First-principles data

| compound | space group | case | method | remark | DOS near EF (about ±0.2 eV) [states/eV per atom] |
|---|---|---|---|---|---|
| IrRh2Pt | R-3m | (11-20) surface plane, film thickness 5.4 Å | HSE06 | - | 1.117 |
| In3Te | P4/mmm | - | PBEsol | doubtful | 0.302 |
| CrMoCN | P3m1 | (11-20) surface plane, film thickness 7.0 Å | PBEsol | - | 0.644 |
| V7Mo2 | C2/m | - | SCAN+rVV10 | - | 1.329 |